{"formula": "amorphous InGaZnO4", "case": "In atom (bonded to 5 O at 2.04 to 2.33 Å), defect-free, quenched sample 6", "xc": "r2SCAN", "remark": "such values missed their lab check, which had only other elements; a learned potential made the glass", "¹¹⁵In NMR quadrupolar coupling parameter C_Q [MHz]": 294, "quadrupolar asymmetry": 0.84}
{"formula": "clean Cu(111) surface", "case": "1,2,4-triazole adsorbed, 0.88 nm² cell", "xc": "r2SCAN+rVV10", "adsorption-induced change in cell dipole moment, positive with the positive end outward [e Å]": 0.33, "ΔΦ [eV]": -0.66, "zero-point correction to the adsorption energy, ΔE_ZPE [eV]": 0.02, "molar entropy of adsorption (harmonic) at 250 °C and 1 bar [J/(mol K)]": -158}
{"formula": "disordered RuO2 adlayer on Ru(0001) with surface OH coverage of 3.8 per nm² (model of native RuOx on Ru)", "case": "reaction AcOH → OAc* + H* (by O-H scission; AcOH = acetic acid), 1.57 nm² cell, gas at 10 Pa", "xc": "transition-state theory on optB88-vdW//r2SCAN+rVV10", "remark": "r2SCAN+rVV10 missed its lab check on sticking probabilities; a lower path may exist; its electronic state is in doubt; one patch of a glass that a learned potential made; the saddle may be that of another motion; with estimated vibrations", "lg(k/s⁻¹) for the reaction starting from the adsorbed state, 250 °C": 8.1}
{"formula": "MeCpH adsorbed on Pt(111)", "case": "MeCpH: 1-methylcyclopentadiene", "xc": "rev-vdW-DF2", "remark": "this method missed its lab check on binding energies", "harmonic free energy of adsorption at 10 Pa and 200 °C [eV]": -0.93, "harmonic free energy of adsorption at 10 Pa and 300 °C [eV]": -0.63, "harmonic free energy of adsorption at 10 Pa and 400 °C [eV]": -0.32}
{"formula": "amorphous SiO2 with 4.1 OH per nm²", "case": "reaction O-[C3H9Si]* + MoF6 → O-MoF5* + [C3H9Si]F at a full inhibitor layer of (dimethylamino)trimethylsilane (bound by SiMe3(NMe2) + H* → SiC3H9* + C2H7N; 2.8 per nm²), less one molecule per cell,, 1.45 nm² cell", "xc": "r2SCAN+rVV10", "remark": "an unconfirmed saddle; one patch of a glass that a learned potential made; the slab has a lower form", "transition-state Si–F distance (reacting atoms) [Å]": 1.98, "transition-state Mo–O distance (reacting atoms) [Å]": 2.15, "transition-state Si–O distance (reacting atoms) [Å]": 2.04, "transition-state Mo–F distance (reacting atoms) [Å]": 2.00}
{"formula": "(0001) surface of β-Si3N4 bearing 6.0 NH2 and 6.0 NH per square nanometer", "case": "band of the wag of NH2 bonded to two Si (one mode per cell) at the reacting site after the step N-MoF5* + NH3 → N-MoF4(NH2)* + HF (earlier: MoF6 binds at N-H and loses F as HF; one surface proton had also moved), 1.5 nm² cell", "xc": "rev-vdW-DF2", "remark": "not checked against measurements; the product may have lower forms", "absolute IR intensity A per cell (E-field perpendicular to the surface) [km/mol]": 7.6}
{"formula": "MoCl5 + CH3CH(CH3)OH → Mo(CH3CH(CH3)O)Cl4 + HCl (protonolysis, gas phase)", "xc": "ωB97X-D3(BJ)", "entropy of activation at 298 K with respect to the free reactants (doublet channel, 1 bar standard state) [J/(mol K)]": -186.5, "zero-point energy of the doublet transition state relative to the separated reactants [kJ mol⁻¹]": -10.4}
{"formula": "O in place of one Ni atom 1.4 Å below the Al-terminated NiAl(100) surface", "case": "O relaxes off the site", "xc": "rev-vdW-DF2", "height of O relative to the top atomic plane of the clean surface [Å]": 0.68, "off-site displacement of O [Å]": 2.11, "closest oxygen–aluminum contact distance [Å]": 1.84, "net Bader charge of O [e]": -1.74, "largest atomic displacement in the host lattice [Å]": 0.42}
{"formula": "a-SiCN:H (21 at.% H, Si46N32C26H28)", "case": "reaction Si-H + NH3 → Si-NH2 + H2 of one molecule with one Si-H bond, at one 1.49 Å bond picked as typical, with the attacked Si bonded to 1 H, 1 N and 2 C, and the leaving H to 1 Si", "xc": "r2SCAN+rVV10", "remark": "the glass is a bond-switching model; other bonds change too; this glass's gap and easiest reactions may be those of defects", "ΔZPE of the pre-reaction complex (vs. free molecule + bare glass) [eV]": 0.12, "change in zero-point energy on reaction, from the free gas and the empty glass to the reacted glass and the free by-product [eV]": -0.17}
{"formula": "alpha-Ti", "sg": "P63/mmc", "case": "vacancy of Ti, in the lowest form on its migration path", "xc": "RPBE", "remark": "the same calculation in PBEsol missed its lab check", "defect relaxation volume [Å^3]": -6.5}
{"formula": "sapphire (Al2O3)", "case": "P at an interstitial site (P_{i})", "xc": "HSE06", "remark": "a lower state may be missing; not converged with the cell's size; an unsure finite-size correction; the host's gap may be too narrow; this method missed its lab check", "(5+/4+) thermodynamic transition level above the valence band edge [eV]": 1.61, "(5+/4+) thermodynamic transition level below the conduction band edge [eV]": 6.50}
{"formula": "the reaction Ru(acac)2(CO)2* → Ru(CH3C(O)CHC(CH2)O)(acac)(CO)2* + H* on Ru(0001)", "case": "acac: acetylacetonate", "xc": "rev-vdW-DF2", "remark": "this method puts whole depositions too far uphill", "ΔE_r (each adsorbed species calculated separately) [eV]": -1.63}
{"formula": "amorphous Ga-Zn oxide (Ga:Zn = 2:1)", "case": "Ga atom (bonded to 5 O at 1.87 to 2.18 Å), defect-free, quenched sample 2", "xc": "LAK on r2SCAN geometries", "remark": "such values missed their lab check; a learned potential made the glass; the sign means little, as η is near 1", "⁷¹Ga quadrupolar coupling constant C_Q [MHz]": 13.8}
{"formula": "the reactant complex of the gas-phase ligand exchange RhCl(PF3)2 + AlH(CH3)2 → RhH(PF3)2 + Al(CH3)2Cl", "case": "singlet", "xc": "r2SCAN-D4//ωB97X-D3(BJ)", "remark": "not checked against measurements", "relative enthalpy ΔH at 298 K (isolated reactants taken as zero) [kJ mol⁻¹]": -163.0}
{"formula": "N_O in amorphous In-Ga oxide (In:Ga = 2:1)", "case": "charge 0, with N bonded to Ga at 1.94 Å, Ga at 1.98 Å, In at 2.10 Å", "xc": "r2SCAN", "remark": "a learned potential made the glass", "net charge on that N (Bader partitioning) [e]": -1.14}
{"formula": "YF3(010)", "case": "reaction Y* + 3 F* + Si(CH3)3(OCH3)(g) → Y vacancy + YF2(OCH3)(g) + SiF(CH3)3(g) at a top Y atom (originally bonded to 8 F), 1.66 nm² cell", "xc": "RPBE//r2SCAN+rVV10", "remark": "r2SCAN+rVV10 missed its lab check on which materials etch", "energy change of the overall reaction per etched atom [eV]": 3.49}
{"formula": "CO adlayer/HfSi(210) (Si-terminated, b < c < a)", "case": "1.07 nm² cell", "xc": "harmonic free energies on optB88-vdW//rev-vdW-DF2", "remark": "not checked against measurements; rough, and ignores reactions", "equilibrium adlayer density at 200 °C in 10 Pa CO [per nm²]": 5.6, "equilibrium adlayer density at 300 °C in 10 Pa CO [per nm²]": 5.6, "equilibrium adlayer density at 400 °C in 10 Pa CO [per nm²]": 0.0}
{"formula": "Cl loss from adsorbed Mo(NH)Cl4 to give Mo(NH)Cl3* and Cl* on β-Mo2N(001) with Mo/N termination", "xc": "harmonic transition-state theory on rev-vdW-DF2", "remark": "this method missed its lab check on barriers; the program warned about an electronic state", "300 °C reverse rate constant per site at unit coverages, log10(k/s⁻¹)": 4.2}
{"formula": "atomic F adsorbed on N-terminated ε-TaN(10-11)", "xc": "detailed balance with unit sticking on optB88-vdW//rev-vdW-DF2", "remark": "the same calculation in rev-vdW-DF2 missed its lab check on binding energies", "log10 of the desorption rate constant in s⁻¹ at 200 °C": -51.9, "log10 of the desorption rate constant in s⁻¹ at 300 °C": -40.3, "log10 of the desorption rate constant in s⁻¹ at 400 °C": -32.2}
{"formula": "Nb", "sg": "No. 229", "case": "bound vacancy–oxygen pair, vacancies in equilibrium, under 1 bar each of H2O and H2, if no compound forms", "xc": "r2SCAN", "remark": "not checked against measurements", "log₁₀ solubility of O (O/host atomic ratio) at 100 °C": -2.1}
{"formula": "pair of neutral He and Fe atoms in vacuum", "case": "lowest electronic state found, classical scattering by the repulsive part of the potential, by centre-of-mass energy", "xc": "scalar-relativistic PBE0", "remark": "not checked against measurements", "MTCS at 100 eV [Å²]": 1.14, "MTCS at 300 eV [Å²]": 0.552, "MTCS at 1000 eV [Å²]": 0.221, "MTCS at 3000 eV [Å²]": 0.0760}
{"formula": "defect complex of an oxygen vacancy and an added hydrogen atom near the a-SiO2/a-InGaZnO4 heterointerface (model 2)", "case": "5.7 Å into the amorphous SiO2 from interface 2", "xc": "r2SCAN", "remark": "one site in one model; the passivant doesn't stay bonded at the defect; its depth differs with its charge; the same calculation in HSE06 missed its lab check", "(+3/+1) charge transition level above the a-InGaZnO4 VBM [eV]": 0.82}
{"formula": "reaction Ti(N(CH3)2)2Cl* → Ti(N(CH3)2)2* + Cl* on Al-terminated γ-TiAl(110)", "xc": "harmonic transition-state theory on optB88-vdW//rev-vdW-DF2", "remark": "the same calculation in rev-vdW-DF2 missed its lab check on barriers", "log10 k_fwd (s⁻¹) at 200 °C": 7.8, "log10 k_fwd (s⁻¹) at 300 °C": 8.8, "log10 k_fwd (s⁻¹) at 400 °C": 9.4, "300 °C reverse rate constant per site at unit coverages, log10(k/s⁻¹)": 12.3}
{"formula": "amorphous In-Ga-O with In:Ga = 1:5", "case": "O atom (neighbours Ga at 1.82 Å (which has 3 O), In at 2.14 Å (5 O), In at 2.20 Å (5 O), Ga at 2.34 Å (5 O); 3.16 Å from the defect) at an O vacancy (charge +1; the missing O was bonded to 1 In and 2 Ga; nearest metals Ga at 1.7 Å, In at 1.9 Å, Ga at 2.3 Å, Ga at 3.2 Å and Ga at 3.4 Å)", "xc": "r2SCAN", "remark": "a learned potential made the glass; this form is never the stable one in HSE06", "s-channel spin population in the atom's projector augmented-wave sphere [electrons]": 0.004, "α minus β p-electron population in the atom's PAW sphere [electrons]": 0.058}
{"formula": "Nb-Zn compound Nb6Zn7", "sg": "No. 166", "case": "r2SCAN structure", "xc": "PBEsol + Boltzmann transport with a constant mean free path", "remark": "not checked against measurements", "transverse Lorentz-force magnetoresistance Δρ/ρ (mean over three axes, B × MFP = 100 T nm) [%]": 6.0, "transverse Lorentz-force magnetoresistance Δρ/ρ (mean over three axes, B × MFP = 1000 T nm) [%]": 140, "orbital Δρ/ρ (B ∥ I, three-axis average, Bℓ = 100 T nm) [%]": 2.9, "orbital Δρ/ρ (B ∥ I, three-axis average, Bℓ = 1000 T nm) [%]": 42}
{"formula": "gaseous As(vinyl)2", "case": "name: divinylarsenic", "xc": "B2GP-PLYP-D3(BJ)//ωB97X-D3(BJ)", "remark": "not checked against measurements", "vertical IE [eV]": 7.29, "IP_ad [eV]": 7.26, "electron affinity at the fixed neutral geometry [eV]": 1.18, "adiabatic electron affinity (AEA) [eV]": 1.32, "first VDE of the corresponding monoanion [eV]": 1.33}
{"formula": "otherwise H-passivated Si(110) surface", "case": "reaction BH3(g) → BH2* + H* (dissociative adsorption) at two bonded surface atoms (bare Ge and bare Ge), 1.25 nm² cell", "xc": "r2SCAN+rVV10", "remark": "not checked against measurements", "E_ads before reaction (negative = bound) [eV]": -1.31, "E(product) − E(separated reactants) [eV]": -1.55}
{"formula": "polar orthorhombic (Pca21) HfO2 with Al on 12.5% of the cation sites and compensating vacancies on 3.12% of the O sites, with the dopants clustered on neighbouring sites", "case": "stress-free, Hf28Al4O62 cell, uniform polarization reversal through the tetragonal structure", "xc": "PBEsol", "remark": "not checked against measurements; the tetragonal structure is distorted", "switching barrier E_b [meV per formula unit]": 55.0, "energy of the switched state relative to the initial state, with the dopant sites unchanged [meV per formula unit]": 43.9, "P_sp (half the switching charge along c) [μC cm⁻²]": 40.8}
{"formula": "gas-phase ion-pair dissociation e⁻ + RhClBr2 → RhClBr⁺ + Br⁻ + e⁻", "xc": "CCSD(T)//ωB97X-D3(BJ)", "remark": "not checked against measurements; a ground state's spin is unsure", "thermochemical threshold E_th(0 K) [eV]": 8.29}
{"formula": "amorphous MoO3 slab with a surface OH density of 4.1 per nm², modeling the native oxide on molybdenum", "case": "reaction RuO4 → RuO4 (which only trades O with the surface, and is left with no bond to it), 1.46 nm² cell, gas at 10 Pa", "xc": "transition-state theory on ωB97M-V//r2SCAN+rVV10", "remark": "r2SCAN+rVV10 missed its lab check on sticking probabilities; a product has no bond to the surface, and might desorb; an upper limit; from a constrained structure, not a true saddle; one patch of a glass that a learned potential made; the product can fall back, so it assumes a further step that takes 1 s; with estimated vibrations", "log10 of net reaction events per site per second at 150 °C, disregarding competing reactions": -11.0, "log10 of net reaction events per site per second at 250 °C, disregarding competing reactions": -8.6, "log10 of net reaction events per site per second at 350 °C, disregarding competing reactions": -8.1, "log10 of net reaction events per site per second at 450 °C, disregarding competing reactions": -8.5}
{"formula": "Si(100)-(2×1), with one Br on each dimer atom", "case": "one impact of a neutral 15 eV Ar atom, incident along the normal, aimed at a point 0.1 Å from the middle of the widest gap between the top atoms, on a line that passes 1.90 Å from Si 1.2 Å below the top and 0.15 Å from Si 2.5 Å below the top, slab at 0 K", "xc": "r2SCAN molecular dynamics", "remark": "the total energy wasn't well conserved; one trajectory, not a mean", "final KE of the retained atoms (t = 700 fs) [eV]": 5.10, "final potential energy gain after 700 fs [eV]": 4.28, "heat carried away to the surrounding material via damping during the entire 700 fs simulation [eV]": 5.85}
{"formula": "4H-SiC", "case": "Ba on the Si site (BaSi), on the 2a site with 4 C neighbours at a mean 1.88 Å", "xc": "r2SCAN", "nearest-neighbour Ba–C distance, charge state +1 [Å]": 2.37, "magnitude of the Ba displacement from its lattice site for defect charge +1 [Å]": 0.03, "nearest-neighbour Ba–C distance, charge state 0 [Å]": 2.37, "magnitude of the Ba displacement from its lattice site for defect charge 0 [Å]": 0.17, "nearest-neighbour Ba–C distance, charge state -1 [Å]": 2.37, "magnitude of the Ba displacement from its lattice site for defect charge -1 [Å]": 0.20}